{"compound": "MgAl2O4 spinel", "space_group": "Fd-3m", "system": "Y on Al's site", "method": "DD-RSH-CAM", "nearest-neighbour distance d_NN of Y (neighbour: O), charge +1 [Å]": 2.09, "off-centre displacement of the Y atom at charge +1 [Å]": 0.06, "nearest-neighbour distance d_NN of Y (neighbour: O), charge 0 [Å]": 2.17, "off-centre displacement of the Y atom at charge 0 [Å]": 0.00, "nearest-neighbour distance d_NN of Y (neighbour: O), charge -1 [Å]": 2.18, "off-centre displacement of the Y atom at charge -1 [Å]": 0.18}